According to r²SCAN, Mo-doped Rh Σ5 (310)[001] symmetric tilt grain boundary (fcc) (solute coverage of one atom per 0.91 nm²) (remark: not checked against measurements) has a solute energy at the most stable free-surface site on either side of the fracture, relative to substitutional solution in bulk Rh (negative = segregates) of -0.32 eV.